wurtzite GaN, Cd-on-Ga substitution next to a Sn-on-Ga substitution, charge +1, spin 1/2, about Cs symmetry, nucleus: Ga with 4 N at 1.93 to 1.95 Å, 1.95 Å from the atom with the most spin, mean of 2 alike by PBEsol on HSE06 geometries -> ⁶⁹Ga quadrupolar coupling constant CQ 10.3 MHz, net unpaired spin inside the atomic Voronoi polyhedron -0.001 electrons
β-Ga2O3 [C2/m], Be-on-Ga substitution next to a F-on-O substitution, charge +1, spin 1/2, on the Ga site with 4 O at a mean 1.84 Å and the O site with 3 Ga at a mean 1.91 Å, about C1 symmetry, nucleus: Ga with 4 O at 1.83 to 1.87 Å, 3.25 Å from the atom with the most spin by DD-PBE0 on HSE06 geometries -> ⁶⁹Ga quadrupolar coupling constant CQ 20.4 MHz, net unpaired spin inside the atomic Voronoi polyhedron -0.002 electrons
4H-SiC [P63mc], Ga on Si's site next to O on C's site, 4H polytype, charge 0, spin 1/2, on the hexagonal site of Si and the quasi-cubic site of C, about C1 symmetry, nucleus: Ga with 3 C at 1.96 Å and 1 O at 2.15 Å, part of the defect, 3.37 Å from the atom with the most spin by HSE06 -> ⁶⁹Ga quadrupolar coupling constant CQ 84.6 MHz, asymmetry parameter η 0.02, net unpaired spin inside the atomic Voronoi polyhedron 0.036 electrons, atomic s spin population ρs (PAW sphere) 0.002 electrons, l = 1 component of the spin population in the atom's PAW sphere 0.016 electrons, atomic d spin population ρd (PAW sphere) 0.001 electrons